Simulation summary

rock-salt silver chloride (space group Fm-3m), Pt substituting for Ag, 1 in every 16 substituted by r2SCAN+rVV10 → total magnetic moment per cell 1 μB, largest atomic spin magnetic moment 0.675 μB